Computed values

1. FeNi$_{7}$ in Fm$\bar{3}$m: LAK magnetic moment 1.04 μB/atom
2. Ti$_{4}$V$_{2}$C$_{3}$ in P31m: SCAN formation energy -0.64 eV/atom
3. TiNbAl$_{4}$ in F$\bar{4}$3m: HSE density of states within about 0.2 eV of the Fermi level 0.370 states/eV per atom
4. SnSi$_{6}$C in P$\bar{4}$2m: HSE (remark: doubtful: it includes the strain energy of another functional's geometry) formation energy 0.33 eV/atom
5. Li$_{2}$Ba$_{2}$SbAs in P$\bar{6}$m2: PET-OMat-S+D3(BJ) (machine-learned potential) (remark: without LO-TO splitting) highest zone-center phonon 374 cm-1
6. Pt$_{2}$PdGa in Fmmm: r²SCAN density of states within about 0.2 eV of the Fermi level 0.558 states/eV per atom
7. MgCdCu$_{4}$O$_{6}$ in Pmm2: GGA-PBEsol shear modulus (Hill average) 39.88 GPa, Young's modulus (Hill average) 104.5 GPa, highest zone-centre vibration of the computed cell 565.9 cm⁻¹, energy of mixing from MgCu2O3 and CdCu2O3 in the Pmmn structure 7.062 meV/atom, Poisson's ratio (Hill average) 0.310, longitudinal speed of sound in a polycrystal 4.803 km/s
8. NbTaAl$_{2}$ in Cmmm: r²SCAN density of states within about 0.2 eV of the Fermi level 0.448 states/eV per atom, mean Fermi velocity 5.287 10⁵ m/s, Drude plasma energy (mean over directions) 5.655 eV, resistivity times mean free path, ρλ (mean over directions) 11.44 10⁻¹⁶ Ω m²